Simulation summary

H3O⁺-mediated B–N bond hydrolysis in B(OH)2–NHSiH3 (SiBN cluster model) in aqueous solution, 3 additional explicit water molecules, 1 M etchant, associative pathway, not the lowest path found | PBE0-D3(BJ)/SMD//B3LYP-D4 (remark: this method missed its lab check) | Gibbs energy barrier at 25 °C (largest rise from the reactants or any minimum reached first): 53.9 kJ/mol
the aqueous cleavage of the Ti-O bond of TiF3-OTi(OH)3 (a cluster model of TiO2) by HF, 3 further explicit waters, etchant at 1 mol/L, an alternative to the lowest path found, a path on which the metal first binds the new group | LC-ωPBE-D3(BJ)/SMD//B3LYP-D4 (remark: this method missed its lab check; the metal has fewer neighbors than in many solids, so may react far more easily than its film; the metal may hold too few waters; ωB97M-V's barriers on metals are below measured ones; forms with a further bridge, which can be much lower, were left out) | Gibbs energy barrier at 25 °C (largest rise from the reactants or any minimum reached first): 45.0 kJ/mol
HF2⁻-induced splitting of Si(OSiH3)(OH)2-OH (SiO2 model cluster) at its Si–O bond under aqueous conditions, 3 added explicit waters, c(etchant) = 1 mol/L, along the associative path | ωB97M-V/SMD//B3LYP-D4 (remark: this method missed its lab check) | Gibbs energy barrier at 25 °C (largest rise from the reactants or any minimum reached first): 46.1 kJ/mol | log10 of the Eyring rate per bond in s⁻¹ (25 °C, 1 mol/L of etchant): 4.7 | log10 of the second-order Eyring rate constant per bond in L mol⁻¹ s⁻¹ (25 °C, dilute limit): 4.7
the aqueous oxidation of the Si-Si bond of Si(SiH3)(SnH3)(OH)-SiH3 (a cluster model of SiGeSn) by HO2⁻, 3 further explicit waters, etchant at 1 mol/L, multistep oxidation | PBE0-D3(BJ)/SMD//B3LYP-D4 (remark: this method missed its lab check; a lower path may exist) | Gibbs energy barrier at 25 °C (largest rise from the reactants or any minimum reached first): 49.8 kJ/mol | log10 of the Eyring rate per bond in s⁻¹ (25 °C, 1 mol/L of etchant): 4.1
the aqueous cleavage of the Si-O bond of Si(CH3)3-OSiH3 (a cluster model of a low-k organosilicate) by water (helped by H2PO4⁻), 3 further explicit waters, etchant at 1 mol/L, direct path with no adduct | PBE0-D3(BJ)/SMD//B3LYP-D4 (remark: this method missed its lab check) | Gibbs energy barrier at 25 °C (largest rise from the reactants or any minimum reached first): 131.1 kJ/mol | log10 of the Eyring rate per bond in s⁻¹ (25 °C, 1 mol/L of etchant): -10.2
Hf-O bond-breaking reaction in wet etching of Hf silicate by aqueous HF (cluster model Hf(OH)3-OSi(OH)3), 3 extra explicit H2O, [etchant] = 1 M, incoming ligand coordinates to the metal first | ωB97M-V/C-PCM//B3LYP-D4 (remark: this method missed its lab check; the metal has fewer neighbors than in many solids, so may react far more easily than its film; the metal may hold too few waters; ωB97M-V's barriers on metals are below measured ones; forms with a further bridge, which can be much lower, were left out) | Gibbs energy barrier at 25 °C (largest rise from the reactants or any minimum reached first): 74.7 kJ/mol | log10 of the Eyring rate per bond in s⁻¹ (25 °C, 1 mol/L of etchant): -0.3
aqueous cleavage of the Ge-Cl bond of Ge(OH)3-Cl by H2O2 (keeping its O-O bond), 3 added explicit waters, c(etchant) = 1 mol/L, along the associative path | LC-ωPBE-D3(BJ)/SMD//B3LYP-D4 (remark: this method missed its lab check) | Gibbs energy barrier at 25 °C (largest rise from the reactants or any minimum reached first): 56.4 kJ/mol | log10 of the Eyring rate per bond in s⁻¹ (25 °C, 1 mol/L of etchant): 2.9
H3O⁺-mediated Ga–As bond hydrolysis in Ga(OH)2(H2O)–AsH2 (GaAs cluster model) in aqueous solution, hydrolysis reaction, 3 additional explicit waters, etchant concentration 1 mol/L | DLPNO-CCSD(T)/CBS//B3LYP-D4 plus ωB97M-V/SMD solvation (remark: this method missed its lab check; the metal has fewer neighbors than in many solids, so may react far more easily than its film; the metal may hold too few waters; ωB97M-V's barriers on metals are below measured ones) | Gibbs energy barrier at 25 °C (largest rise from the reactants or any minimum reached first): 78.7 kJ/mol | log10 of the Eyring rate per bond in s⁻¹ (25 °C, 1 mol/L of etchant): -1.0
Ge-Ge bond cleavage by HF in the germanium cluster model GeH(GeH3)2-GeH3 in water, reactants plus 3 explicit H2O, etchant conc. 1 M, direct non-adduct route | LC-ωPBE-D3(BJ)/SMD//B3LYP-D4 (remark: this method missed its lab check; ωB97M-V's barriers for Ge and SiGe are far above those from measured etch rates) | Gibbs energy barrier at 25 °C (largest rise from the reactants or any minimum reached first): 177.0 kJ/mol | log10 of the Eyring rate per bond in s⁻¹ (25 °C, 1 mol/L of etchant): -18.2
breaking of the silicon-silicon bond in SiH2(OH)-SiH2OH (a molecular model of silicon) by liquid water, pure water, 3 explicit water molecules added, via the associative pathway | ωB97M-V/C-PCM//B3LYP-D4 (remark: this method missed its lab check) | Gibbs energy barrier at 25 °C (largest rise from the reactants or any minimum reached first): 109.4 kJ/mol | log10 of the Eyring rate per bond in s⁻¹ (25 °C, in pure water): -6.4
Si–N bond cleavage in the silicon nitride cluster model Si(NH2)3-NH2 by HF with acetic acid in aqueous solution, 3 additional explicit water molecules, 1 M preassociated etchant, alternative associative pathway, not the lowest path found | PBE0-D3(BJ)/SMD//B3LYP-D4 (remark: this method missed its lab check; ωB97M-V's Si-N barriers are far below those from measured etch rates) | Gibbs energy barrier at 25 °C (largest rise from the reactants or any minimum reached first): 41.4 kJ/mol
aqueous cleavage of the B-O bond of [BF3-OH]⁻ by HF with H3O⁺, adduct-free direct pathway, 1 M etchant as a preformed complex, 3 added explicit waters | DLPNO-CCSD(T)/CBS//B3LYP-D4 plus ωB97M-V/SMD solvation (remark: this method missed its lab check) | Gibbs energy barrier at 25 °C (largest rise from the reactants or any minimum reached first): 67.5 kJ/mol | log10 of the Eyring rate per bond in s⁻¹ (25 °C, 1 mol/L of preassociated etchant): 1.0